Computed values

Within r2SCAN, the (101) surface of GeS2 (space group I41/a) is found to have a surface formation energy of 0.11 J m-2.

Within r2SCAN, the (10-12) face of trigonal Sc2SnO (space group P3_121) is found to have a surface formation energy of 1.20 J m-2.

The (111) face of orthorhombic Ta2NiRhBe2 (space group Cmcm) (without spin polarization) was studied in r2SCAN, where its surface formation energy equals 2.64 J m-2.

Within r²SCAN+rVV10, the (100) surface of Dy2NCl3 (space group Pbcn) is found to have a surface formation energy of 0.53 J m-2.

Within r2SCAN, the (023) face of orthorhombic HfTa2N5 (space group Cmcm) is found to have a surface formation energy of 0.35 J m-2.

Within r2SCAN, the (21-31) face of rhombohedral Zr2WRe3 (space group R-3m) is found to have a surface formation energy of 3.04 J m-2.

Within r2SCAN, the (100) face of orthorhombic TiFeCo (space group Imma) is found to have a surface formation energy of 2.62 J m-2.

Within r2SCAN, the (100) surface of SnGe3S6 (space group P21) is found to have a surface formation energy of 0.04 J m-2.

Within r2SCAN, the (11-21) surface of Sc2Fe3Al (space group P63/mmc) is found to have a surface formation energy of 1.98 J m-2.

The (001) surface of Zr5Ir3Au7 (space group Cm) was studied in r2SCAN, where its surface formation energy equals 1.34 J m-2.

Within r²SCAN+rVV10, the (10-1) face of rhombohedral Ag2Te2Se (space group R-3m) is found to have a surface formation energy of 0.41 J m-2.

The (11-21) face of hexagonal MoAs (space group P-6m2) was studied in r2SCAN, where its surface formation energy equals 1.68 J m-2.

Within r2SCAN, the (001) face of orthorhombic Y3Pd3Ga8 (space group Immm) is found to have a surface formation energy of 1.29 J m-2.

The (331) face of orthorhombic Pd8Au7In3 (space group Cmmm) was studied in r²SCAN+rVV10, where its surface formation energy equals 1.45 J m-2.

The (001) face of monoclinic V3Ni9Cu3Zn (space group P2_1/m) (without spin polarization) was studied in r2SCAN, where its surface formation energy equals 1.47 J m-2.

The (301) face of orthorhombic ZrWMo (space group Imma) was studied in r2SCAN, where its surface formation energy equals 3.10 J m-2.

The (010) face of orthorhombic TaRhTe2 (space group Pmna) was studied in r²SCAN+rVV10, where its surface formation energy equals 0.21 J m-2.

Within r2SCAN, the (010) face of monoclinic Pb2As2O7 (space group C2/m) is found to have a surface formation energy of 0.22 J m-2.

The (001) surface of Sr2Al7Ge (space group P4/mmm) was studied in r2SCAN, where its surface formation energy equals 0.46 J m-2.

The (203) face of tetragonal Mo4Si7 (space group P-4c2) was studied in r2SCAN (remark: perhaps lowered by a distortion), where its surface formation energy equals 2.02 J m-2.

Within r2SCAN, the (02-21) face of rhombohedral SrCu9Al4 (space group R3c) is found to have a surface formation energy of 1.43 J m-2.

The (110) surface of La4O5Te (space group I-4) was studied in r2SCAN, where its surface formation energy equals 0.87 J m-2.

Within r²SCAN+rVV10, the (-431) face of triclinic Pb6Y2HfSn2Te13 (space group P-1) is found to have a surface formation energy of 0.42 J m-2.

The (110) surface of Na16W7TeO32 (space group P-43m) was studied in r2SCAN, where its surface formation energy equals 0.68 J m-2.

The (01-14) face of trigonal CeThO4 (space group P-3m1) was studied in r²SCAN+rVV10, where its surface formation energy equals 1.68 J m-2.

The (115) surface of Pd3Cu2Au4Sn (space group Pmmm) was studied in r²SCAN+rVV10, where its surface formation energy equals 1.42 J m-2.

Within r²SCAN+rVV10, the (0001) surface of FeSiTe3 (space group R-3) is found to have a surface formation energy of 0.17 J m-2.

The (101) face of tetragonal LiTa3Os4 (space group I4_1/amd) was studied in r2SCAN, where its surface formation energy equals 3.04 J m-2.

Within r2SCAN, the (10-14) surface of CsTiO(OH)3 (space group R-3m) is found to have a surface formation energy of 0.24 J m-2.

The (010) surface of Co3NiSi4 (space group Pm) was studied in r2SCAN, where its surface formation energy equals 2.15 J m-2.

Within r2SCAN, the (213) face of tetragonal Fe3Te4 (space group I-42m) is found to have a surface formation energy of 0.20 J m-2.

The (112) face of tetragonal HfPt5Si (space group P4/mmm) was studied in r2SCAN, where its surface formation energy equals 1.84 J m-2.